| Crystal | Space group | Case | Theory | Remark | Result | experimental value |
|---|---|---|---|---|---|---|
| orthorhombic FeNi$_3$ | Pmmm | with the lattice vectors of PdNi$_3$ | PBE | - | DOS within ~0.2 eV of E$_F$ 1.199 states/eV per atom; average electron speed at the Fermi level 2.290 10⁵ m/s; spin polarization ratio near the Fermi energy -71.62 %; max. atomic spin moment m$_s$ 2.878 μ_B; direction-averaged Drude plasma frequency 5.465 eV; mean ρ$_0$ × λ over crystal directions 7.622 10⁻¹⁶ Ω m² | unstrained FeNi3 (phase not stated): ordered moment 2.97 μB (for Fe, ordered alloy, order about 0.9 assumed, neutron diffraction) |
| tetragonal AuTlTe$_2$ | I$\bar{4}$m2 | with the lattice vectors of AgTlTe$_2$ | r2SCAN+rVV10 | doubtful | DOS within ~0.2 eV of E$_F$ 0.410 states/eV per atom | - |
| ZrNb5 | P2/m | -0.75% uniaxial strain along [010] | PBE+SOC | - | DOS within ~0.2 eV of E$_F$ 1.492 states/eV per atom | - |
| orthorhombic MoCo$_2$B$_4$ | Immm | -1.5% (010) biaxial strain | AM05 | - | DOS within ~0.2 eV of E$_F$ 0.254 states/eV per atom; energy difference ΔE with respect to the unstrained lattice 7.761 meV/atom; average in-plane normal stress (+ tensile, − compressive) -10.53 GPa | - |
| orthorhombic PtCu | Cmmm | at 12 GPa | WC | - | DOS within ~0.2 eV of E$_F$ 0.422 states/eV per atom; average electron speed at the Fermi level 7.741 10⁵ m/s; H − H(CsCl-type) 42.77 meV/atom | - |
| LiPbAlP2 | Pmmm | on the lattice of LiPbAlAs2 | LDA | - | DOS within ~0.2 eV of E$_F$ 0.529 states/eV per atom | - |
| monoclinic CoNiCuSn | P2$_1$/m | under uniaxial strain of +1.5% in the [001] direction, other dimensions fixed | PBE | - | DOS within ~0.2 eV of E$_F$ 0.985 states/eV per atom; spin polarization ratio near the Fermi energy -49.96 %; max. atomic spin moment m$_s$ 1.249 μ_B; energy difference ΔE with respect to the unstrained lattice 1.804 meV/atom; axial stress under uniaxial loading (tensile positive) 2.932 GPa | - |
| trigonal Sn$_5$Si$_3$ | P3m1 | -1.5% (0001) biaxial strain | PW91 | - | DOS within ~0.2 eV of E$_F$ 0.166 states/eV per atom; energy difference ΔE with respect to the unstrained lattice 4.295 meV/atom; average in-plane normal stress (+ tensile, − compressive) -1.435 GPa | - |
| tetragonal Hf$_3$TiN$_4$ | I4/mmm | - | optB88-vdW | - | DOS within ~0.2 eV of E$_F$ 0.359 states/eV per atom | - |
| orthorhombic HfNb$_3$N$_4$ | Imm2 | - | LDA | - | DOS within ~0.2 eV of E$_F$ 0.346 states/eV per atom | - |
| WTi3Si3Ge | Pm | - | RPBE+SOC | - | DOS within ~0.2 eV of E$_F$ 0.519 states/eV per atom | - |
| rhombohedral Sn$_3$Si$_7$ | R3m | -1% (0001) biaxial strain | PBE | - | DOS within ~0.2 eV of E$_F$ 0.056 states/eV per atom | - |
| Ga5PAs2Sb2 | R3m | at 4.5 GPa | PBE | doubtful | DOS within ~0.2 eV of E$_F$ 0.024 states/eV per atom | - |
| monoclinic TaW$_5$ | P2/m | - | RPBE | - | DOS within ~0.2 eV of E$_F$ 0.361 states/eV per atom | - |
| cubic Sc$_3$TiN$_4$ | Pm$\bar{3}$m | - | PBE | - | DOS within ~0.2 eV of E$_F$ 0.169 states/eV per atom; VRH shear modulus G 170.5 GPa; Young's modulus (Voigt–Reuss–Hill average) 405.3 GPa; single-crystal elastic constant C11 438.8 GPa; single-crystal elastic constant C12 105.8 GPa; single-crystal elastic constant C44 173.3 GPa | - |
| HfVSe$_4$ | - | isolated sheet, ε$_{xx}$ = +1%, other strain components zero, x ∥ shortest lattice vector | PBEsol | - | DOS within ~0.2 eV of E$_F$ 0.474 states/eV per atom; spin polarization ratio near the Fermi energy 76.88 %; max. atomic spin moment m$_s$ 1.140 μ_B; energy difference ΔE with respect to the unstrained lattice 0.693 meV/atom; uniaxial membrane stress (negative in compression) 0.667 N/m | - |